Calculated properties

crystal  symmetry  system  functional  net magnetic moment [μB per atom]
TaMnNi6  P4/mmm  -  r2SCAN  0.6
MnPd8  I4/mmm  FM ordering  r²SCAN-L  0.7